{"formula": "ordered Hf0.5Zr0.5O2", "sg": "Pc, #7", "case": "N interstitial (N_{i}), polar orthorhombic phase, Hf and Zr in alternate (001) planes, charge -2, spin 1/2, about C1 symmetry, nucleus: Zr with 7 O at 2.08 to 2.49 Å and 1 N at 2.27 Å, 2.27 Å from the atom with the most spin", "xc": "HSE06", "remark": "this charge is never the stable one", "CQ(⁹¹Zr) [MHz]": -30.8, "EFG asymmetry parameter η": 0.72, "Voronoi atomic spin population ρ [electrons]": 0.001, "s-projected spin magnetization within the atom's PAW sphere [electrons]": -0.001, "Nd↑ − Nd↓ in the atom's PAW sphere [electrons]": 0.001}
{"formula": "baddeleyite (ZrO2)", "case": "Cu atom occupying a Zr lattice site (CuZr), charge -2, spin 1/2, about C1 symmetry, nucleus: Zr with 7 O at 2.01 to 2.31 Å, 3.6 Å from the atom with the most spin", "xc": "HSE06", "remark": "not checked against measurements", "CQ(⁹¹Zr) [MHz]": -30.4, "EFG asymmetry parameter η": 0.18}